{"formula": "isolated system of one neutral magnesium atom and one neutral aluminum atom", "case": "head-on approach along the lowest potential curve found, at the stated c.m. energy", "xc": "scalar-relativistic MP2", "remark": "not checked against measurements", "distance of closest approach at 1 eV [angstrom]": 2.160, "distance of closest approach at 3 eV [angstrom]": 1.893, "distance of closest approach at 10 eV [angstrom]": 1.481, "distance of closest approach at 30 eV [angstrom]": 1.101, "distance of closest approach at 100 eV [angstrom]": 0.801, "distance of closest approach at 300 eV [angstrom]": 0.588}
{"formula": "electron-impact ion-pair formation from gas-phase CHF2CF2CH2F giving CHF2CF2CHF⁺ and H⁻", "case": "parent molecule: 1,1,2,2,3-pentafluoropropane", "xc": "B2GP-PLYP-D3(BJ)//ωB97X-D3(BJ)", "remark": "not checked against measurements", "thermochemical onset at 0 K [eV]": 12.96}
{"formula": "fully H-covered 4H-SiC(0001) with one adatom on each top Si site", "case": "(dimethylamino)trimethylsilane adsorbed, 0.98 nm² periodic slab model", "xc": "r2SCAN+rVV10", "remark": "on the hexagonally stacked one of this polytype's two terraces", "change in surface dipole moment per simulation cell upon adsorption (positive when its positive end faces outward) [e Å]": 0.08, "ZPE correction to the adsorption energy [eV]": 0.01, "ΔS_ads^harm at 250 °C, 1 bar [J/(mol K)]": -161}
{"formula": "the reaction SiFI3* → SiI3* + F* on Si-terminated tetragonal MoSi2(112)", "xc": "rev-vdW-DF2", "remark": "this method missed its lab check; the path may rise further; a lower path, on which other bonds change too, may exist; the barrier may be far too high, as the path may not begin at the reactant's lowest pose; only an estimate, as no saddle converged", "transition-state energy relative to the gas-phase reactant [eV]": 0.07}
{"formula": "V_O near the SiO2/Si0.75Ge0.25(001) interface, Si0.75Ge0.25 strained to Si", "case": "0.9 Å into the Si0.75Ge0.25 from interface 1, total charge 0, reaction: Si-Si + H2O → Si-OH + H-Si", "xc": "HISS", "remark": "one path at one site in one model; not checked against measurements", "relative energy of the initial state (zero: separated neutral site and H2O gas molecule) [eV]": -0.09, "TS energy referenced to the separated reactants, neutral site and gas-phase H2O [eV]": 0.94, "EFS − E(site⁰) − E(H2O, gas) [eV]": -0.86}
{"formula": "In-Ga-O in the amorphous phase (In:Ga at. ratio 1:2)", "case": "O atom (bonded to 2 In and 1 Ga; 3.67 Å from the defect) at interstitial H (charge -1; as a hydroxyl; nearest metals Ga at 2.5 Å, In at 2.6 Å, Ga at 2.6 Å, In at 2.8 Å and Ga at 2.9 Å)", "xc": "r2SCAN", "remark": "such values missed their lab check; a learned potential made the glass; metals trap two of the electrons, and in HSE06 such forms are almost never as stable as charge +1; includes a lasting rearrangement of the glass", "C_Q(¹⁷O) [MHz]": 4.76, "η (EFG)": 0.55}
{"formula": "OH-terminated a-InGaZnO4 with 5.2 HCl/nm² adsorbed (rearranged structure)", "case": "in-plane supercell area: 1.16 nm2", "xc": "HSE06//r2SCAN+rVV10", "remark": "a rebuilt layer, which a real surface needn't reach; one patch of a glass that a learned potential made", "shift of the vacuum level from the unmodified surface, relative to the potential deep in the slab [eV]": 1.62}
{"formula": "the reaction Al(acac)I2* → AlI2* + acac* on Al/Ni-terminated NiAl(110)", "case": "acac: acetylacetonate", "xc": "RPBE//rev-vdW-DF2", "remark": "this method puts whole depositions too far uphill", "reaction energy at infinite separation of the adsorbed species [eV]": -0.74}
{"formula": "gaseous AlH2(nPr)", "xc": "PBE0-D3(BJ)", "Al-H bond length (central atom to ligand) [angstrom]": 1.589, "Al-C bond length (central atom to ligand) [angstrom]": 1.959, "partial charge on the central Al from IAO population analysis [e]": 0.82, "Q_Bader of the central Al [e]": 2.24}
{"formula": "gas-phase dissociative electron attachment e⁻ + Ir(MeCp)(cod) → Ir(MeCp)⁻ + cod", "case": "cod: 1,5-cyclooctadiene", "xc": "PBE0-D3(BJ)//ωB97X-D3(BJ)", "remark": "not checked against measurements", "thermochemical onset at 0 K [eV]": 4.29}
{"formula": "bare MgO(100)", "case": "C atom (in CHO2; bonded to H and 2 O) of reacted HCOOH (split into CHO2 (on Mg) and H (on O)), coverage 0.71 per nm²", "xc": "r2SCAN ΔSCF on r2SCAN+rVV10 geometries", "remark": "other products may be lower; less sure, as electrons probably drifted into a level that the hole pulls down", "C 1s core ionization energy (relative to the vacuum level of the surface with no adsorbate, calibrated using one experimental peak) [eV]": 292.79}
{"formula": "aqueous [ZrF6]²⁻ ion", "case": "S = 0 state in an octahedral environment", "xc": "ωB97M-V/SMD//B3LYP-D4 with 12 explicit outer waters", "summed IAO partial charge of the outer waters [e]": -0.41}
{"formula": "F⁺ fragment ion production via e⁻ + SiF2I → SiFI + F⁺ + 2e⁻ in the gas phase", "xc": "CCSD(T)//ωB97X-D3(BJ)", "remark": "not checked against measurements", "thermochemical onset at 0 K [eV]": 21.99}
{"formula": "gaseous Ag(PMe3)", "case": "name: (trimethylphosphine)silver", "xc": "CCSD(T)//ωB97X-D3(BJ)", "remark": "not checked against measurements", "vertical ionization energy [eV]": 5.25, "adiabatic ionization potential [eV]": 5.17, "electron affinity at the fixed neutral geometry [eV]": 0.19, "EA_ad (anion is a loosely bound fragment complex) [eV]": 1.05, "VDE (anion optimizes to a loose complex of fragments) [eV]": 1.49}
{"formula": "gallium arsenide GaAs", "sg": "F-43m, cubic", "case": "Ga_As at the Ga core of the 30° Shockley partial dislocation, Burgers vector 1/6⟨112⟩, line along ⟨110⟩, glide plane (111), core structure: glide set, with its core atoms paired along the line, one defect per 16.0 Å of line", "xc": "r2SCAN", "dNN(Ga), bulk, q = -1 [angstrom]": 2.38, "Löwdin atomic charge on Ga in the bulk (q = -1) [e]": -0.25, "Hirshfeld-projected atomic moment of gallium in the bulk for defect charge -1 [μ_B]": 0.20}
{"formula": "(001)-oriented SnF4 surface", "case": "reaction Sn* + F* + Hacac(g) → Sn(acac)* + HF(g) at a top Sn atom (originally bonded to 6 F), in-plane supercell area: 1.65 nm2", "xc": "HSE06-D3(BJ)//r2SCAN+rVV10", "remark": "not checked against measurements", "reaction energy for uptake of the ligand [eV]": -0.53}
{"formula": "Ga-Zn-O in the amorphous phase (Ga:Zn at. ratio 5:1)", "case": "Ga atom (bonded to 4 O; 3.70 Å from the defect) at an O vacancy holding one H (charge -1; as H on metal; the missing O was bonded to 3 Ga; nearest metals Ga at 1.5 Å, Ga at 1.7 Å, Ga at 1.9 Å, Ga at 3.3 Å and Ga at 3.5 Å)", "xc": "HSE06 on r2SCAN geometries", "remark": "such values missed their lab check; a learned potential made the glass; metals trap two of the electrons, and in HSE06 such forms are almost never as stable as charge +1", "C_Q(⁷¹Ga) [MHz]": 28.8}
{"formula": "cristobalite-like GeSe2", "sg": "I-42d, tetragonal", "case": "interstitial Si atom", "xc": "r2SCAN+rVV10 with HSE06 band edges", "remark": "a lower state may be missing", "E(2−/1−) - E_VBM [eV]": 1.64, "E_CBM - E(2−/1−) [eV]": 0.73}
{"formula": "Ca-doped anatase TiO2 with 1 Ca substituting for Ti and 1 oxygen vacancy per 8 formula units", "case": "minimum-energy arrangement among those tried, cell and ions relaxed to zero stress, Cm, a ≤ b along the undistorted anatase axes, single-domain state, fixed cell, 0 K", "xc": "r2SCAN+rVV10 with PBEsol's Born charges and ε∞", "remark": "this method missed its lab check; the anatase cell is probably only metastable; the cell is polar, so this may be a frozen ferroelectric's response", "ΔD/(ε0 ΔE) along a between E = ±1 MV/cm": 54.6, "field-induced polarization along a at 1 MV/cm [μC/cm²]": 4.75, "a-axis stored energy density U at 1 MV/cm [J/cm³]": 2.29}
{"formula": "tin-doped HfO2 in the polar Pca2_1 phase, Sn on 12.5% of cation sites", "case": "cell relaxed to zero stress, single Hf28Sn4O64 SQS, all units switched together via the tetragonal structure", "xc": "HSE06 on r2SCAN+rVV10 geometries", "remark": "the tetragonal structure is no minimum here, so the path may pass by others", "calculated band gap (at the transition state) [eV]": 5.39}
{"formula": "MoF6 adsorbed on amorphous HfO2 with 6.7 OH per nm²", "case": "coverage 0.84 per nm², intact", "xc": "RPA@PBEsol//r2SCAN+rVV10", "remark": "not checked against measurements; partly dissociated, with a bond stretched by over 18%; one small patch, and a learned potential made the glass; a bond of the surface opens", "adsorption energy, defined as E(adsorbate/surface) − E(surface) − E(free adsorbate) [eV]": -2.14}
{"formula": "wurtzite GaN", "sg": "P63mc", "case": "In on Ga's site next to a vacancy of N, net spin 0 μB at charge +3 and 1 μB at charge +2", "xc": "DD-r2SCAN", "remark": "such values missed their lab check", "E(q = +3, Req of q = +2) − E(q = +3, Req of q = +3) [eV]": 0.76, "HR factor, q = +3, starting at the q = +2 geometry": 41, "effective harmonic phonon energy of the q = +3 potential energy curve in the +3/+2 configuration coordinate diagram [meV]": 16, "E(q = +2, Req of q = +3) − E(q = +2, Req of q = +2) [eV]": 0.92, "HR factor, q = +2, starting at the q = +3 geometry": 44, "effective harmonic phonon energy of the q = +2 potential energy curve in the +3/+2 configuration coordinate diagram [meV]": 18}
{"formula": "Cl-atom loss on electron ionization of gaseous WCl2Br (products: WClBr⁺ + Cl + 2 e⁻)", "xc": "B2GP-PLYP-D3(BJ)//ωB97X-D3(BJ)", "remark": "not checked against measurements", "thermochemical onset at 0 K [eV]": 12.33}
{"formula": "hafnium osmium silicide HfOsSi", "sg": "Ima2, orthorhombic", "case": "r2SCAN-relaxed structure, c < a < b", "xc": "LAK", "average Fermi velocity [×10⁵ m/s]": 4.22}